Mg6SSeTe4 (P3m1) / DFT (PBEsol) / energy of formation: -0.96 eV/atom